Q: What does r2SCAN give for the TlMnSbI6(11-20) surface (#149) (15.0 Å slab)?
A: The surface energy per unit area is 0.11 J m⁻².

Q: What does r2SCAN give for the (110) surface of Ti5Co4Cu (P4/mmm) (8.3 Å film) (remark: doubtful)?
A: The calculated band gap is 0.00 eV.

Task: estimate the HSE03 result for the point defect Bi_Se (site 3 of 3) in WMoSSe3 (#10) (site fraction 1/12) (remark: doubtful).
Answer: net spin magnetic moment per cell 0.253 Bohr magnetons and largest local spin magnetic moment μ_spin 0.112 Bohr magnetons

Q: What does HSE06 give for BaYCuSe3 (#11)?
A: The cell volume per atom is 27.2 Å³ per atom.

Q: What does PBEsol give for a (101)-oriented slab of CrAl4 (t_film ≈ 12 Å, surface ∥ parent {215}_tet, Ga replacing the outermost Al) (remark: doubtful)?
A: The net magnetic moment μ is 0.22 μB per atom.

Task: estimate the r2SCAN result for a neutral Sc vacancy (8-fold site) in Sc3Rh4Ga (R-3m) (32-atom cell).
Answer: average nearest-neighbor outward relaxation at the defect site 0.023 Å and maximum displacement of a host atom from its unrelaxed position 0.105 Å

Q: What does r2SCAN+SOC give for the NbCuTe2(010) surface (#11) (3.8 Å slab)?
A: The electron affinity (EA) is 4.43 eV.

Q: What does r2SCAN+D3(BJ) give for InGa3Se4 (#8)?
A: The mh* (harmonic average over directions) is 0.297 mₑ.

Task: estimate the HSEsol result for In3Al2P3Sb2 (R3m).
Answer: calculated band gap 0.23 eV

Task: estimate the HISS result for a (11-20)-oriented slab of SrAlSiH (t ≈ 8 Å, outermost H atoms replaced with F).
Answer: calculated direct gap Eg,dir 1.652 eV

Task: estimate the PBEsol result for the chalcopyrite GaAlAs2(110) surface (#122) (10.0 Å slab).
Answer: ionisation energy 5.14 eV

Q: What does r2SCAN give for the point defect Sn_S^0 (next to 3 Ge and 3 Sn) in SnGe2SSe2 (#156) (36 atoms/cell)?
A: The average nearest-neighbor outward relaxation at the defect site is -0.008 Å and the maximum displacement of a host atom from its unrelaxed position is 0.324 Å.

Q: What does HSE12s give for Ta3Nb4 (#139)?
A: The near-Fermi-level density of states (DOS, window half-width ≈ 0.2 eV) is 1.250 states/eV per atom.

Q: What does LDA give for MgYPd5P2 (P4/mmm)?
A: The near-Fermi-level density of states (DOS, window half-width ≈ 0.4 eV) is 0.281 states/eV per atom.

Q: What does PBEsol give for HfZr2AlN (Cmcm)?
A: The vL (polycrystal) is 5.910 km s⁻¹, the shear sound speed (polycrystalline) is 3.470 km s⁻¹ and the Debye temperature from elastic constants is 446.6 K.

Q: What does PET-OMat-S (machine-learned potential) give for CuHgInTe3 (Cm)?
A: The bulk modulus B is 38 GPa.